Computed values

Task: estimate the PBEsol ΔSCF on r²SCAN+rVV10 geometries result for a surface Mg atom (bonded to 5 O; 2.2 Å below the adsorbate-free surface's top heavy atom) beside reacted NF3 (split into FN (on Mg and O) and 2 × F (on Mg)) on bare MgO(100) (coverage 0.71 per nm²) (remark: its lab check passed, but had no case like this; other products may be lower).
Answer: EB(Mg 2p3/2) − EB(substrate Mg 2p3/2) 0.48 eV